Calculated properties

PBEsol predicts that the (0 0 1) surface of rock-salt zirconium(III) nitride (Fm3̄m) (20.5 Å slab) has a density of states within about 0.2 eV of the Fermi energy of 0.345 states/eV per atom.